{"formula": "fct CoPt", "case": "Ir-on-Pt substitution, dopant: Ir, 6.25%", "xc": "r2SCAN+SOC", "mean density of states in a window of roughly ±0.4 eV centred on EF [states/eV per atom]": 0.874, "total magnetization of the cell [μB]": 38.52, "highest spin moment of any atom [μB]": 2.104, "maximum absolute local orbital moment [μB]": 0.101}
{"formula": "theta-TaN", "sg": "P-6m2", "case": "Re substituting for Ta, 1 in 18", "xc": "DFT (PBEsol)", "energy of substitution [eV]": 3.5}
{"formula": "InAl4As4Sb", "sg": "R3m", "case": "neutral Cu interstitial, 40-atom cell", "xc": "SCAN0", "remark": "doubtful", "total magnetization of the cell [μB]": 0.250, "highest spin moment of any atom [μB]": 0.044}
{"formula": "LaAlWO6", "sg": "P312", "xc": "HSE06 hybrid DFT", "computed bandgap energy [eV]": 4.7}
{"formula": "LaCu2Bi2S2O4", "sg": "C2/m", "case": "B substituting for S, 1 in 8", "xc": "SG4", "remark": "doubtful: it includes the strain energy of another functional's geometry", "energy of substitution [eV]": 2.4}
{"formula": "ordered GeS0.25Se0.75", "sg": "P21/m", "xc": "r2SCAN+rVV10", "effective mass of electrons [mₑ]": 0.26}
{"formula": "Mg4YAu5", "sg": "P4/mmm", "case": "Al-on-Mg substitution (next to 8 Au and 6 Mg), on 1 of 16 sublattice sites", "xc": "r2SCAN meta-GGA", "cell parameter a [Å]": 3.342, "c-axis length [Å]": 16.57, "mean distance between the dopant and its 14 nearest neighbours [Å]": 2.988, "relative change in volume per atom [%]": -0.401}
{"formula": "Mg2Cd4TeSe5", "sg": "P1", "xc": "DFT (PBEsol)", "E_form [eV atom⁻¹]": -0.7}
{"formula": "Ru5Rh", "case": "(100)-cut slab, ~12 Å slab cut parallel to {10-11} of the hexagonal parent structure, with Ni occupying the outermost Ru sites", "xc": "HISS", "mean density of states in a window of roughly ±0.2 eV centred on EF [states/eV per atom]": 0.789}
{"formula": "Sb2TaVO8", "sg": "Cm", "xc": "DFT (PBEsol)", "E_form [eV atom⁻¹]": -2.1}
{"formula": "LaY2Mn4Sn4", "sg": "Immm", "xc": "DFT (PBEsol)", "ΔE_mix vs. Immm La3Mn4Sn4 and Immm Y3Mn4Sn4 [meV per atom]": -6.181, "VRH Poisson's ratio": 0.261, "polycrystalline longitudinal sound velocity [km/s]": 4.198, "polycrystalline transverse sound velocity [km/s]": 2.386, "Debye temperature from elastic wave velocities [K]": 284.2}
{"formula": "Nb3Ge2(100)", "sg": "P4/mbm", "case": "6.8-Å-thick slab", "xc": "HSE06 hybrid DFT", "remark": "doubtful: it includes the strain energy of another functional's geometry", "surface energy [J/m²]": 2.4}
{"formula": "ordered MgAs1.75P0.25", "sg": "P1", "xc": "MACE-MPA-0 (machine-learned potential)", "bulk modulus K [GPa]": 53}
{"formula": "CaLaNiCu(010)", "sg": "Amm2", "case": "7.9-Å-thick slab", "xc": "rev-vdW-DF2", "work function [eV]": 3.3}
{"formula": "BaPbF6(11-20)", "sg": "R-3", "case": "3.7-Å-thick slab", "xc": "r2SCAN meta-GGA", "ionisation energy [eV]": 9.5}
{"formula": "ScTaCr4", "sg": "F-43m", "case": "neutral Cr vacancy, vs. pure elements, 24 atoms/cell", "xc": "mBEEF", "defect formation energy [eV]": 3.2}
{"formula": "MgSn5", "sg": "P-62m", "xc": "r2SCAN meta-GGA", "cell parameter a [Å]": 5.717, "c-axis length [Å]": 5.486}
{"formula": "ScHfSn(100)", "sg": "P4/nmm", "case": "6.3-Å-thick slab", "xc": "r2SCAN+SOC", "mean density of states in a window of roughly ±0.2 eV centred on EF [states/eV per atom]": 1.148}
{"formula": "YI3", "case": "Hf substituting for Y in a sheet, 1 in 8", "xc": "DFT (PBEsol)", "total magnetization of the cell [μB]": 1, "highest spin moment of any atom [μB]": 0.492}
{"formula": "Nb5Se4(101)", "sg": "I4/m", "case": "12.9-Å-thick slab", "xc": "r2SCAN meta-GGA", "mean density of states in a window of roughly ±0.2 eV centred on EF [states/eV per atom]": 0.559}
{"formula": "ZrTaC2", "sg": "C2/m", "case": "(010) surface, 8.0 Å film", "xc": "DFT (PBEsol)", "average nearest-neighbor distance [Å]": 2.173, "z_max − z_min of the slab's atomic positions [Å]": 6.499, "smallest interatomic separation [Å]": 2.073}
{"formula": "NiCl2", "sg": "P63mc", "case": "isolated sheet, 3L", "xc": "TASK", "magnetic moment per atom [μB per atom]": 0.7}
{"formula": "MgPd3In3", "sg": "R-3m", "case": "Ag substituting for In, 1 in 12", "xc": "r2SCAN+SOC", "remark": "doubtful: it includes the strain energy of another functional's geometry", "energy of substitution [eV]": 0.5}
{"formula": "Ca5RhPd4", "sg": "P4/mmm", "xc": "DFT (PBEsol)", "bulk modulus K [GPa]": 67}